DFT (LDA) run on TaRuNiCu (space group Pmmm, #47), biaxially strained by -2.4% in the (001) plane, cell otherwise fixed finished: DOS within ~0.2 eV of EF = 0.176 states/eV per atom, average band velocity magnitude at EF = 4.400 10⁵ m/s, strain-induced change in total energy = 31.72 meV atom⁻¹, ⟨σ∥⟩ (tension positive) = -17.40 GPa
HISS run on NiCo5 (space group P2/m), on the lattice of NiCu5 (remark: doubtful: the cell isn't fully relaxed) finished: DOS within ~0.2 eV of EF = 0.190 states/eV per atom, spin polarisation near the Fermi level = -2.23 %, maximum local spin moment = 2.277 μ_B
DFT-HSE06 run on MgCo₄Te₂Se₃ (space group P1, #1) finished: DOS within ~0.2 eV of EF = 0.135 states/eV per atom, spin polarisation near the Fermi level = 97.94 %, maximum local spin moment = 1.929 μ_B
LDA (VWN) run on VPdSi₂ (space group P4/mmm, #123) finished: DOS within ~0.2 eV of EF = 0.644 states/eV per atom, average band velocity magnitude at EF = 4.196 10⁵ m/s
BEEF-vdW run on Ca₃MgCu₂ (space group P4/mmm, #123), +0.5% (100) biaxial strain finished: DOS within ~0.2 eV of EF = 0.860 states/eV per atom, strain-induced change in total energy = 0.142 meV atom⁻¹, ⟨σ∥⟩ (tension positive) = 0.251 GPa
DFT (LDA) run on V6RuMo (space group P4/mmm) finished: DOS within ~0.2 eV of EF = 0.882 states/eV per atom
DFT-r2SCAN run on SnZnS₂ (space group R3̄m, #166) finished: DOS within ~0.2 eV of EF = 0.061 states/eV per atom
DFT-r2SCAN run on BaPt₂As (space group I4̄2d, #122), -2% axial strain in the [110] direction (remark: doubtful) finished: DOS within ~0.2 eV of EF = 0.272 states/eV per atom
DFT-HSE06 run on VMoIrAu (space group Pmmm, #47) finished: DOS within ~0.2 eV of EF = 0.410 states/eV per atom, average band velocity magnitude at EF = 5.703 10⁵ m/s, Hill-averaged shear modulus GH = 151.3 GPa, E_VRH = 384.5 GPa, Voigt-Reuss-Hill Poisson ratio ν_VRH = 0.271, longitudinal wave velocity of the polycrystalline aggregate = 5.615 km/s
DFT-PBEsol run on YNi₄Si (space group Cmmm, #65) finished: DOS within ~0.2 eV of EF = 0.604 states/eV per atom
optB86b-vdW run on FeC₂N₂SeS (space group Cm, #8) (remark: not the ground state) finished: DOS within ~0.2 eV of EF = 0.467 states/eV per atom, spin polarisation near the Fermi level = -92.62 %, maximum local spin moment = 3.382 μ_B
DFT-PBEsol run on Li₆InSn (space group P6̄m2, #187), using the Mg₆InSn cell parameters finished: DOS within ~0.2 eV of EF = 0.460 states/eV per atom
r²SCAN+rVV10 run on WTa₂S₅Te (space group P3m1, #156) finished: DOS within ~0.2 eV of EF = 0.691 states/eV per atom
DFT-r2SCAN run on δ-Sb₂Te, +1.6% axial strain in the [11̄00] direction finished: DOS within ~0.2 eV of EF = 0.069 states/eV per atom
PBEsol+SOC run on Lu₄Au₃Li (space group P4/mmm, #123), using the Y₄Au₃Li cell parameters finished: DOS within ~0.2 eV of EF = 0.524 states/eV per atom
SCAN run on MgYNiCu (space group F-43m), on the lattice of MgScNiCu finished: DOS within ~0.2 eV of EF = 0.559 states/eV per atom, average band velocity magnitude at EF = 6.065 10⁵ m/s, maximum local spin moment = 0.000 μ_B